First-principles data

the Bethe-Salpeter equation (on r2SCAN's bands) run on tetragonal MgRb3H5 (space group I4/mcm, No. 140) finished: binding energy of the lowest singlet exciton by the Bethe-Salpeter equation = 0.694 eV, best-polarised oscillator strength of the first bright exciton = 1.3 per nm³, total oscillator strength of the first bright exciton = 0.88 per nm³, separation of the lowest singlet from the first that isn't dark = 18 meV, height of the first bright exciton above the lowest singlet = 18 meV
the Bethe-Salpeter equation (on r2SCAN's bands) run on rock-salt strontium oxide finished: binding energy of the lowest singlet exciton by the Bethe-Salpeter equation = 0.516 eV, height of the lowest singlet exciton above the lowest triplet = 45.8 meV, best-polarised oscillator strength of the first bright exciton = 4.3 per nm³, total oscillator strength of the first bright exciton = 4.33 per nm³, separation of the lowest singlet from the first that isn't dark = 8 meV, height of the first bright exciton above the lowest singlet = 8 meV
the Bethe-Salpeter equation (on r2SCAN's bands) run on zircon-type ScPO4 (space group I41/amd) finished: binding energy of the lowest singlet exciton by the Bethe-Salpeter equation = 1.252 eV, height of the lowest singlet exciton above the lowest triplet = 16.8 meV, best-polarised oscillator strength of the first bright exciton = 2.47 per nm³, total oscillator strength of the first bright exciton = 1.65 per nm³, separation of the lowest singlet from the first that isn't dark = 37 meV, height of the first bright exciton above the lowest singlet = 60 meV
the Bethe-Salpeter equation (on r2SCAN's bands) run on ThNF (space group R-3m) finished: binding energy of the lowest singlet exciton by the Bethe-Salpeter equation = 0.519 eV, separation of the lowest singlet from the first that isn't dark = 519 meV